Calculated properties

Formula	Symmetry	Case	Theory	Calculated band-gap energy [eV]	lab value
Ca2ZnSb2	C2/m	+1% biaxial strain in the (010) plane	hybrid DFT (HSE06)	0.26	-
niobium aluminum carbide (Nb2AlC)	P63/mmc, #194	at the lattice parameters of Nb2InC	DFT (PBEsol)	0.00	unstrained Nb2AlC (MAX phase, P63/mmc): band gap 0 eV (a metal, no gap)
ordered Zr0.8Ti0.2Mg	P4/mmm, #123	(001) in-plane biaxial strain of +2%, no out-of-plane cell relaxation	r²SCAN+rVV10	0.00	-
C18H4I4N4S4	P-1, #2	at p = 2 GPa	hybrid DFT (HSE06)	2.00	-
B2 W0.5Mo0.5	-	-1% (001) biaxial strain	TPSS	0.00	-
copper cobalt chromium oxide (CuCo2CrO4)	C2/m, #12	+1.6% (001) biaxial strain	DFT (PBEsol)	0.00	-
Mn4NiC2As	P-6m2	-	HISS	0.00	-
As2S2Se	R-3m, #166	+0.75% (0001) biaxial strain	Hartree-Fock	6.07	unstrained As2S2Se (amorphous): optical gap 2.1 eV
Fe2Si8As3P5	P1, #1	P1 ordering, 47% unlike pairs	hybrid DFT (HSE06)	1.78	-
tantalum vanadium carbide (TaV2C2)	R-3m, #166	+1.6% (11-20) biaxial strain	DFT (r2SCAN)	0.00	-
S	P3221, #154	+3% (11-20) biaxial strain	evGW@r²SCAN	4.32	unstrained S (Fddd): band gap 2.6 eV (300 K)
Hf-Zn-In-Pb compound Hf6Zn4InPb	I4/mmm, #139	+3% (001) biaxial strain	hybrid DFT (HSE06)	0.00	-
yttrium copper arsenide (YCu2As2)	P-3m1, #164	-	DFT (PBEsol)	0.00	-
GeSb2Te4	R3m	+1.2% uniaxial strain along [11-20]	mTASK	0.19	-
Nb2BiS6	C2/m	-	hybrid DFT (HSE06)	0.00	-
AlAs	Pa-3	-	DFT (r2SCAN)	0.79	AlAs (F-43m): band gap 2.16 eV (298 K)